| Formula | Symmetry | System | Functional | Result |
|---|---|---|---|---|
| Al₃Hf₅N | P6₃/mcm | - | r2SCAN meta-GGA | equilibrium crystal shape (ECS) elongation 1.01; flatness of the crystal's equilibrium form 1; relative area of the most exposed facet family in the Wulff construction 39 %; Wulff-averaged surface energy 1.985 J/m^2; formation energy of a 5 nm nanoparticle -0.472 eV per atom; sphericity of the equilibrium crystal shape 0.96 |
| Ce₂CN₄ | P-3m1 | - | r2SCAN meta-GGA | bulk modulus K 122 GPa |
| Nb3Pd | Cmmm | (112) surface | r2SCAN meta-GGA | γ_surf 2.20 J/m^2 |
| NbTiSbO₆ | Pna2₁ | - | r2SCAN meta-GGA | mean atomic volume 12.9 A^3/atom |